Simulation summary

crystal & space group & system & method & remark & result \\
\hline
monoclinic ZrO2 & #14 & Zr-site Co, charge 0, spin 5/2, about C1 symmetry, nucleus: Zr with 7 O at 2.05 to 2.26 Å, 3.8 Å from the atom with the most spin & PBEsol on HSE06 geometries & not checked against measurements & quadrupole coupling eQVzz/h of ⁹¹Zr -29.5 MHz \\
cubic Y2O3 & #206 & H–Zr complex (H_i–Zr_Y), charge -1, spin 1/2, on the Y site with 6 O at a mean 2.28 Å, about C1 symmetry, nucleus: Zr with 6 O at 2.15 to 2.26 Å, part of the defect and with the most spin & DFT-HSE06 & not checked against measurements & quadrupole coupling eQVzz/h of ⁹¹Zr -33.3 MHz; field-gradient asymmetry η 0.48 \\
ordered Hf0.5Zr0.5O2 & #7 & Zr-site Y, polar orthorhombic phase, Hf and Zr in alternate (001) planes, charge 0, spin 1/2, about C1 symmetry, nucleus: Zr with 7 O at 1.98 to 2.27 Å, 3.12 Å from the atom with the most spin & DFT-HSE06 & a lower, rearranged state exists & quadrupole coupling eQVzz/h of ⁹¹Zr 26.9 MHz; field-gradient asymmetry η 0.54; net spin on the atom (in its Voronoi cell) -0.006 electrons; net s spin on the atom (in its PAW sphere) -0.001 electrons; net d spin on the atom (in its PAW sphere) -0.004 electrons \\
zircon (ZrSiO4) & - & oxygen divacancy (V_O–V_O), charge -3, spin 1/2, about C1 symmetry, nucleus: Zr with 6 O at 2.20 to 2.68 Å and 1 Zr at 3.09 Å, with the most spin & PBEsol on HSE06 geometries & not checked against measurements & quadrupole coupling eQVzz/h of ⁹¹Zr 21.4 MHz \\
α-Al2O3 & R-3c & La on Al's site next to Zr on Al's site, charge +2, spin 1/2, about C1 symmetry, nucleus: Zr with 6 O at 2.00 to 2.10 Å, part of the defect, 5.41 Å from the atom with the most spin & DD-PBE0 on HSE06 geometries & - & quadrupole coupling eQVzz/h of ⁹¹Zr -29.7 MHz; net spin on the atom (in its Voronoi cell) 0.000 electrons \\
monoclinic HfO2 & #14 & N–Zr complex (N_i–Zr_Hf), charge 0, spin 1/2, about C1 symmetry, nucleus: Zr with 7 O at 2.05 to 2.32 Å and 1 N at 2.73 Å, part of the defect, 2.73 Å from the atom with the most spin & DFT-HSE06 & this charge is never the stable one & quadrupole coupling eQVzz/h of ⁹¹Zr -40.7 MHz; field-gradient asymmetry η 0.55; net spin on the atom (in its Voronoi cell) 0.004 electrons; net s spin on the atom (in its PAW sphere) -0.001 electrons; net d spin on the atom (in its PAW sphere) 0.001 electrons; net f spin on the atom (in its PAW sphere) 0.001 electrons \\
alpha-quartz SiO2 & P3221 & Hf on Si's site next to Zr on Si's site, charge +1, spin 1/2, about C1 symmetry, nucleus: Zr with 6 O at 1.90 to 2.82 Å, part of the defect, 2.19 Å from the atom with the most spin & PBEsol on HSE06 geometries & - & quadrupole coupling eQVzz/h of ⁹¹Zr -62.2 MHz; net spin on the atom (in its Voronoi cell) -0.016 electrons \\
MgO & - & Mg-site Zr, charge 0, spin 1, about D4h symmetry, nucleus: Zr with 6 O at 2.21 to 2.28 Å, part of the defect and with the most spin & DD-PBE0 on HSE06 geometries & not checked against measurements & quadrupole coupling eQVzz/h of ⁹¹Zr 20.0 MHz \\